Calculated properties

compound	case	theory	remark	vertical CTL (0 → +1) referenced to the Si VBM [eV]	reorganisation energy released in charge state +1 after vertical charge transition from 0 [eV]	mass-weighted displacement ΔQ between charge states +1 and 0 [amu^½ Å]
interstitial Cu near the interface of SiO2 on Si(001) (model 2)	2.7 Å into the Si from interface 1, bonded to 1 O + 6 Si at charge +1, bonded to 1 O + 1 Si at charge -1	HSE06	one site in one model; a metastable level; includes rebonding	0.95	0.16	1.9